Calculated properties

crystal & space group & theory & mean density of states in a window of roughly ±0.4 eV centred on E_F [states/eV per atom] \\
\hline
tetragonal Au4 La5 Li2 Y1 & I4mm, No. 107 & r2SCAN+SOC & 0.897 \\